Calculated properties

formula	space group	case	functional	remark	γ_surf [J/m^2]
P4 Pd1 Sr3	Immm, #71	(010)-oriented surface, 13.6 Å film	PBEsol	-	0.96
Au2Al	Pnma	(001) surface, 4.4 Å film	r²SCAN+SOC	doubtful: it includes the strain energy of another functional's geometry	1.21
Ac1 H1 O2	P21/m, #11	(010)-oriented surface, 12.2 Å film	r²SCAN	-	0.76
WRh	P4/mmm	(110) surface, 7.7 Å film	r²SCAN	-	3.32
Ir1 Sc1 Sn1	P-62m, #189	(10-10)-oriented surface, 6.5 Å film	r²SCAN	-	1.64
Al1 Ga2 La1 Mg1	I-4m2, #119	(100)-oriented surface, 6.5 Å film	r²SCAN+SOC	doubtful: it includes the strain energy of another functional's geometry	1.21
Al3 Fe2	I4/mmm, #139	(001)-oriented surface, 14.2 Å film	r²SCAN	-	1.25
HfV2Ga4	I4/mmm	(101) surface, 4.0 Å film	r²SCAN	-	1.55
As2 Ba1 P1	C2/m, #12	(001)-oriented surface, 4.5 Å film	PET-OMat-S (machine-learned potential)	-	0.30
LaPdIn4	Cmcm	(110) surface, 13.2 Å film	PET-OMat-S (machine-learned potential)	-	0.74
Hf1 Pt1 Zn1	Cmcm, #63	(100)-oriented surface, 8.6 Å film	SG4	doubtful: it includes the strain energy of another functional's geometry	2.12
Ba1 Br1 P1 Sr1	R3m, #160	(11-20)-oriented surface, 9.0 Å film	PBEsol	-	0.64
Se1 Sn1 Te1	Pnma, #62	(010)-oriented surface, 8.1 Å film	PBEsol	-	0.26
As1 In3 P2	P63mc, #186	(10-10)-oriented surface, 10.9 Å film	mBEEF	doubtful: it includes the strain energy of another functional's geometry	0.53
Ca2MgNi2	Immm	(100) surface, 10.3 Å film	PET-OMat-S (machine-learned potential)	-	0.87
In3 Mg1 Sn2	Cmmm, #65	(010)-oriented surface, 7.1 Å film	r²SCAN	-	0.31
Co2Ni7	P-31m	(11-20) surface, 4.2 Å film	EAM (force field)	-	2.07
fluorite PaO2	-	(110)-oriented surface, 5.7 Å film	r²SCAN	-	1.60
hexagonal perovskite BaNiO3	-	(11-20)-oriented surface, 11.2 Å film	r²SCAN	-	1.01
Sc5SiTe4	I4/m	(100) surface, 4.5 Å film	PET-OMat-S (machine-learned potential)	-	0.70
Br2 O1 Rb4	I4/mmm, #139	(100)-oriented surface, 10.8 Å film	HSE06	-	0.14
Ba1 Bi1 H1 Mg1	P4/nmm, #129	(100)-oriented surface, 4.7 Å film	HSE06	-	0.55
ordered SrSe0.8Te0.2	I4/m, #87	(100)-oriented surface, 9.9 Å film	r²SCAN	-	0.55
Ba2 O6 Os1 Y1	Fm-3m, #225	(110)-oriented surface, 11.8 Å film	PBEsol	not the ground state; doubtful	1.34